initially bare diamond(100), with symmetric dimers (2×1), after adsorbing 7.9 HCl per nm², removal of one surface atom as CCl2(g), cell area 1.01 nm² by r2SCAN+rVV10 (remark: not checked against measurements; an upper bound; r2SCAN+rVV10's magnetism here may be an artefact) → removal energy at the easiest site found, with any ligands taken from the surface 9.66 eV
sphalerite-type CdTe, Te-site I, charge +1, atom: Cd with 3 Te at 2.79 to 2.80 Å and 1 I at 3.11 Å, 3.1 Å from the defect by r2SCAN ΔSCF (remark: such values missed their lab check, which had only other elements) → Cd 3d core-electron binding energy shift (ΔCEBE) relative to the pristine lattice 0.52 eV, Cd 3d BE shift due to initial-state effects, relative to the perfect lattice 0.47 eV, screening contribution to the Cd 3d binding-energy shift with respect to the pristine crystal 0.05 eV
breaking of the Si-O bond in a cluster model of SiO$_{2}$, Si(OSiH$_{3}$)F$_{2}$-OSiH$_{3}$, on reaction with F⁻ in the aqueous phase, no additional explicit H2O molecules, 1 mol/L etchant, associative route by ωB97M-V/SMD//B3LYP-D4 (remark: this method missed its lab check; rough, as its top isn't a saddle; with so few waters the barrier may be far off) → gas-phase electronic term ΔE‡_gas of the Gibbs energy of activation at 25 °C 183.9 kJ mol⁻¹, implicit solvation contribution to the free energy barrier at 25 °C -51.1 kJ mol⁻¹, ΔZPE‡ at 25 °C -5.2 kJ mol⁻¹, thermal enthalpy component of the free energy barrier at 25 °C 3.8 kJ mol⁻¹, activation entropy term −TΔS‡ at 25 °C -9.9 kJ mol⁻¹
aqueous cleavage of the Si-O bond of Si(OH)3-OH by water (helped by F⁻), extra explicit waters: 3, etchant: 1 M, mechanism: associative by ωB97M-V/SMD//B3LYP-D4 (remark: this method missed its lab check; the change with temperature is unreliable) → Gibbs free energy of activation ΔG‡ at 80 °C for the greatest climb from the reactants or any previously reached minimum 94.6 kJ mol⁻¹, lg(k/s⁻¹) per bond from Eyring theory at 80 °C and c(etchant) = 1 mol/L -1.1